Simulation summary

amorphous Al₂O₃ surface bearing 7.2 OH groups per nm², reaction [C6H5N]H* + ZnEt2 → [C6H5N]ZnEt* + C2H6 (ZnEt2 = diethylzinc) at a full inhibitor layer of aniline (bound by aniline + OH* → C6H6N* + H2O; 4.5 per nm²), less one molecule per cell,, 1.11 nm² supercell / rev-vdW-DF2//r²SCAN+rVV10 (remark: not checked against measurements; one patch of a glass that a learned potential made; the slab has a lower form) / ΔE_rxn (separated reactants → adsorbed products) -0.77 eV
bare Mo(110), reaction Al(iBu)3 → Al(iBu)2* + iBu* (Al(iBu)3 = triisobutylaluminium) at a full inhibitor layer of (dimethylamino)trimethylsilane (bound by SiMe3(NMe2) → SiC5H14N* + ½ H2; 2.0 per nm²), less one molecule per cell,, 1.54 nm² cell / rev-vdW-DF2//r²SCAN+rVV10 (remark: not checked against measurements) / saddle-point energy relative to the isolated reactants -1.80 eV / reaction barrier from the adsorbed state 0.09 eV / transition-state destabilization by the inhibitor (positive if raised), inhibited minus uninhibited surface at their respective best sites 0.73 eV / ΔE_rxn (separated reactants → adsorbed products) -2.32 eV
clean W(110), HfCl4 adsorbed on a full inhibitor layer of benzenethiol (bound by PhSH → C6H5S* + ½ H2; 2.0 per nm²), 1.48 nm² supercell / transition-state theory on rev-vdW-DF2//r²SCAN+rVV10 (remark: not checked against measurements; with estimated vibrations) / Arrhenius E_des for intact molecular desorption at 250 °C 0.58 eV / log10(k_des/s⁻¹) for molecular desorption at 150 °C 11.4 / log10(k_des/s⁻¹) for molecular desorption at 250 °C 12.7
clean TiN(100) surface, reaction [C8H17S]* + MoO2Cl2 → Cl* + [C8H17S]MoO2Cl* at a full inhibitor layer of 1-octanethiol (bound by OctSH → C8H17S* + ½ H2; 5.6 per nm²), less one molecule per cell,, 1.78 nm² supercell / optB88-vdW//r²SCAN+rVV10 (remark: not checked against measurements; other bonds change too; the reference layer relaxed to a lower form) / energy of the separated products relative to the separated reactants 0.99 eV